Relaxed structures from a DFT study of cleavage through a sheet of La on Rh sites in the (111) plane of Rh (Fm-3m); 4.0 La per nm² or 1 per 4 primitive cells of the plane, neutral cell, cut between atomic planes 2.19 Å apart

They can include metastable forms, forms that only their symmetry keeps from distorting, and reference structures, such as a clean host or a free molecule. Many lattices were held, and may come from another functional. Learned potentials proposed many of the starting structures, and made any amorphous part.

A slab (1 La and 27 Rh atoms), relaxed in r2SCAN with the first 4 atoms held:
28
Lattice="5.3743 0 0 2.6871 4.6543 0 0 0 25.7" pbc="T T F"
Rh 1.344 0.775 12.832
Rh 4.031 0.775 12.832
Rh 2.688 3.102 12.832
Rh 5.375 3.102 12.832
Rh 1.344 0.775 6.293
Rh 4.031 0.776 6.297
Rh 2.688 3.102 6.297
Rh 5.374 3.102 6.297
Rh 2.689 1.552 8.44
Rh 5.373 1.552 8.44
Rh 4.031 3.876 8.44
Rh 6.718 3.878 8.443
Rh 0.002 0 10.618
Rh 2.686 0 10.618
Rh 1.344 2.325 10.618
Rh 4.031 2.327 10.625
Rh 2.687 1.551 15.044
Rh 5.375 1.551 15.044
Rh 4.031 3.878 15.044
Rh 6.718 3.878 14.994
Rh 0.002 0 17.211
Rh 2.686 0 17.211
Rh 1.344 2.325 17.211
Rh 4.031 2.327 17.238
Rh 4.031 0.791 19.375
Rh 2.702 3.094 19.375
Rh 5.361 3.094 19.375
La 1.344 0.775 20.348

A periodic cell of the crystal with a sheet of the guest (LaRh27), relaxed in r2SCAN:
{"group": "R-3m", "cell": {"a": 5.374, "c": 47.09}, "sites": [["La", "3a", 0, 0, 0], ["Rh", "6c", 0, 0, 0.1433], ["Rh", "6c", 0, 0, 0.2859], ["Rh", "6c", 0, 0, 0.4313], ["Rh", "9e", 0, 0.5, 0], ["Rh", "18h", 0.001, 0.5005, 0.4296], ["Rh", "18h", 0.001, 0.5005, 0.8567], ["Rh", "18h", 0.0072, 0.5036, 0.2827]]}
